{"compound": "a-Al42.86N14.29O42.86", "system": "C_O, site-averaged", "method": "HSE06", "remark": "this method missed its lab check in oxides; a learned potential made the glass", "vertical level above valence band (charge +2 to +1) [eV]": 3.69, "vertical level below conduction band (charge +2 to +1) [eV]": 1.00, "vertical level above valence band (charge +1 to 0) [eV]": 3.86, "vertical level below conduction band (charge +1 to 0) [eV]": 0.71, "vertical level above valence band (charge 0 to +1) [eV]": 0.40, "vertical level below conduction band (charge 0 to +1) [eV]": 4.15}